Formula  Case  Functional  r(Si–P_leaving) [Å]  Imaginary frequency (absolute value) [1/cm]
the third transition state in the aqueous cleavage of the Si-P bond of SiF3-PH2 (a cluster model of phosphorus-doped silicon) by HF2⁻  3 further explicit waters, etchant at 1 mol/L, associative path; at this point: 2 H transfers  B3LYP-D4/C-PCM  2.397  491